DFT results

- ZrTiSe2 (P21/m): r2SCAN meta-GGA net magnetic moment μ 0.00 μB/atom